Sc3Ga2N5 (space group No. 119)
functional: r²SCAN
density: 4.314 g/cc
mean nearest-neighbor separation: 2.039 Å
length of lattice vector a: 3.340 Å
c-axis length: 23.75 Å
average of the 4 shortest interatomic distances from the Sc site: 2.095 Å

Al7P2As3Bi2 (space group No. 160)
functional: r²SCAN
density: 4.332 g/cc
mean nearest-neighbor separation: 2.471 Å
length of lattice vector a: 4.096 Å
c-axis length: 70.72 Å
average of the 4 shortest interatomic distances from the Bi site: 2.649 Å

Sr3In2SnGe (space group Imm2)
functional: r²SCAN
density: 4.996 g/cc
mean nearest-neighbor separation: 3.058 Å
length of lattice vector a: 4.501 Å
lattice constant b: 4.957 Å
c-axis length: 20.37 Å
average of the 3 shortest interatomic distances from the In site: 2.776 Å

HfSe2 (space group Pa-3)
functional: r²SCAN+D3(BJ)
density: 7.983 g/cc
mean nearest-neighbor separation: 2.677 Å
length of lattice vector a: 6.542 Å
minimum pair distance r_min around Hf sites: 2.677 Å
measured: HfSe2 (P-3m1): density = 7.46 g/cm³

PdNi2CuIn2 (space group No. 65)
functional: r²SCAN
density: 8.396 g/cc
mean nearest-neighbor separation: 2.597 Å
length of lattice vector a: 5.200 Å
lattice constant b: 8.900 Å
c-axis length: 4.418 Å
average of the 6 shortest interatomic distances from the Cu site: 2.585 Å

Mn2Fe3Al3 (space group No. 47)
functional: r²SCAN
density: 5.798 g/cc
mean nearest-neighbor separation: 2.585 Å
length of lattice vector a: 3.613 Å
lattice constant b: 3.708 Å
c-axis length: 7.662 Å
average of the 12 shortest interatomic distances from the Al site: 2.637 Å

HZn2PS5 (space group No. 2)
functional: r²SCAN
density: 2.906 g/cc
mean nearest-neighbor separation: 1.945 Å
length of lattice vector a: 6.279 Å
lattice constant b: 7.083 Å
c-axis length: 8.742 Å
mean radius of the first coordination shell around the sulfur site: 1.913 Å

TiVO4 (space group Pmn21)
functional: GGA-PBEsol
density: 4.146 g/cc
mean nearest-neighbor separation: 1.858 Å
length of lattice vector a: 2.885 Å
lattice constant b: 9.319 Å
c-axis length: 4.851 Å
average of the 6 shortest interatomic distances from the Ti site: 1.954 Å

BiSb3As4Te4 (space group Cm)
functional: r²SCAN+D3(BJ)
density: 6.284 g/cc
mean nearest-neighbor separation: 2.673 Å
length of lattice vector a: 21.51 Å
lattice constant b: 5.856 Å
c-axis length: 6.014 Å
β angle of the conventional unit cell: 105.0 deg

ZrV3O8 (space group No. 8)
functional: r²SCAN
density: 4.214 g/cc
mean nearest-neighbor separation: 1.847 Å
length of lattice vector a: 12.50 Å
lattice constant b: 3.778 Å
c-axis length: 6.522 Å
β angle of the conventional unit cell: 107.8 deg

MoFe3 (space group Pmmn)
functional: GGA-PBEsol
density: 9.745 g/cc
mean nearest-neighbor separation: 2.450 Å
length of lattice vector a: 4.044 Å
lattice constant b: 5.027 Å
c-axis length: 4.417 Å
average of the 12 shortest interatomic distances from the Fe site: 2.510 Å

ScAg5As (space group No. 123)
functional: r²SCAN
density: 8.111 g/cc
mean nearest-neighbor separation: 2.781 Å
length of lattice vector a: 4.274 Å
c-axis length: 7.389 Å
mean radius of the first coordination shell around the silver site: 2.966 Å